Calculated properties

Cr3Fe in Pm-3n; LDA (remark: doubtful); Poisson's ratio (Hill) 0.309; polycrystalline longitudinal sound velocity 7.690 km/s; transverse wave speed c$_T$ in a polycrystalline solid 4.042 km/s; Debye characteristic temperature from elastic data 613.6 K
trinickel tetraselenide (Ni$_3$Se$_4$) in Fd$\bar{3}$m; PBEsol; Poisson's ratio (Hill) 0.360; polycrystalline longitudinal sound velocity 4.808 km/s; transverse wave speed c$_T$ in a polycrystalline solid 2.249 km/s; Debye characteristic temperature from elastic data 293.3 K
Rn in Fm-3m; r²SCAN+D3(BJ); Poisson's ratio (Hill) 0.250
CrMo$_3$ in Fm$\bar{3}$m, at 5 GPa; PBEsol; Poisson's ratio (Hill) 0.307; polycrystalline longitudinal sound velocity 6.864 km/s; transverse wave speed c$_T$ in a polycrystalline solid 3.623 km/s; Debye characteristic temperature from elastic data 499.2 K
Hf$_4$GaS$_8$ in F$\bar{4}$3m, on the lattice of Ti4GaS8; HSE06; Poisson's ratio (Hill) 0.368; polycrystalline longitudinal sound velocity 4.901 km/s; transverse wave speed c$_T$ in a polycrystalline solid 2.243 km/s; Debye characteristic temperature from elastic data 283.7 K
Sc$_3$InO in Pm$\bar{3}$m; r²SCAN; Poisson's ratio (Hill) 0.241; polycrystalline longitudinal sound velocity 6.204 km/s; transverse wave speed c$_T$ in a polycrystalline solid 3.624 km/s; Debye characteristic temperature from elastic data 460.4 K
WCd6 in Fm-3m; PBEsol; Poisson's ratio (Hill) 0.307; polycrystalline longitudinal sound velocity 3.839 km/s; transverse wave speed c$_T$ in a polycrystalline solid 2.027 km/s; Debye characteristic temperature from elastic data 244.8 K
HfCu4Zn in F-43m; r²SCAN; Poisson's ratio (Hill) 0.301; polycrystalline longitudinal sound velocity 4.930 km/s; transverse wave speed c$_T$ in a polycrystalline solid 2.631 km/s; Debye characteristic temperature from elastic data 367.6 K
Zr$_3$GaC in Pm$\bar{3}$m; r²SCAN; Poisson's ratio (Hill) 0.260; polycrystalline longitudinal sound velocity 6.231 km/s; transverse wave speed c$_T$ in a polycrystalline solid 3.549 km/s; Debye characteristic temperature from elastic data 446.4 K
Nb$_7$Ge in Pm$\bar{3}$; PBEsol; Poisson's ratio (Hill) 0.329; polycrystalline longitudinal sound velocity 5.667 km/s; transverse wave speed c$_T$ in a polycrystalline solid 2.863 km/s; Debye characteristic temperature from elastic data 369.7 K
In$_2$Si in Fm$\bar{3}$m; PBEsol; Poisson's ratio (Hill) 0.459; polycrystalline longitudinal sound velocity 3.129 km/s; transverse wave speed c$_T$ in a polycrystalline solid 0.867 km/s; Debye characteristic temperature from elastic data 101.2 K
KCaHgSb in P$\bar{4}$3m, on the lattice of KBaHgSb; PBEsol; Poisson's ratio (Hill) 0.165; polycrystalline longitudinal sound velocity 2.428 km/s; transverse wave speed c$_T$ in a polycrystalline solid 1.538 km/s; Debye characteristic temperature from elastic data 154.5 K